DFT results

When aluminum on the gallium site near the interface of a-Al2O3 on a-InGaZnO4 (0.3 Å into the amorphous InGaZnO4 from interface 2, at a site bonded to 5 O) is calculated with HSE06 (remark: one site in one model; shallow levels aren't counted), the thermodynamically stable charge state with EF at the valence band maximum of amorphous InGaZnO4 is 2 e and the equilibrium defect charge in the n-type limit, EF = EC of amorphous InGaZnO4 is 0.00 e.